Simulation summary

GGA-PBEsol predicts that Nb3HfV2GeSi2 (space group Amm2) has a ΔEf of -0.52 eV atom⁻¹.

r2SCAN+D3(BJ)-ATM gives MgSc₄Ag₅ (space group P4/mmm) a ΔEf of -0.26 eV atom⁻¹.

SCAN+rVV10 predicts that Mg₃SnSe₄ (space group I4̄2m) has a ΔEf of -1.05 eV atom⁻¹.

PET-OMAD-S (machine-learned potential) predicts that Ca₄GeTe₄S (space group I4) has a ΔEf of -1.40 eV atom⁻¹.

r²SCAN gives NbIrCuAl (space group F4̄3m) a ΔEf of -0.57 eV atom⁻¹.

BEEF-vdW predicts that CaMg5AlGa (space group C2/c) (remark: doubtful: it includes the strain energy of another functional's geometry) has a ΔEf of -0.10 eV atom⁻¹.

HSE gives Rb₂NaAs (space group P6₃/mmc) a ΔEf of -0.37 eV atom⁻¹.

SevenNet-0 (machine-learned potential) gives Cs₂RbI₃ (space group Immm) a ΔEf of -1.66 eV atom⁻¹.

HSE gives CaY₂Au₂AgIn₃ (space group Imm2) a ΔEf of -0.71 eV atom⁻¹.

r2SCAN+D3(BJ)+SOC predicts that Ca₄RhAu₃ (space group R3̄m) (remark: doubtful: it includes the strain energy of another functional's geometry) has a ΔEf of -0.70 eV atom⁻¹.

GGA-PBEsol gives Hf₆CrSn₂ (space group P6̄2m) a ΔEf of -0.28 eV atom⁻¹.

GGA-PBEsol predicts that MoNiCu (space group P6̄m2) has a ΔEf of 0.02 eV atom⁻¹.

r²SCAN gives BaIn₂O₄ (space group Fd3̄m) a ΔEf of -2.14 eV atom⁻¹.

r²SCAN predicts that Ni₂GeSi (space group P2₁/m) has a ΔEf of -0.37 eV atom⁻¹.

WC predicts that RuAsS (space group P21) (remark: doubtful: it includes the strain energy of another functional's geometry) has a ΔEf of -0.58 eV atom⁻¹.

vdW-DF3-opt2 gives Sr3Mg2As4 (space group C2/m) (remark: doubtful: it includes the strain energy of another functional's geometry) a ΔEf of -1.03 eV atom⁻¹.